First-principles data

## tetragonal In2Ga2AlSb5 (I-4m2)
SCAN+rVV10 results
volume: 30.8 Å³ per atom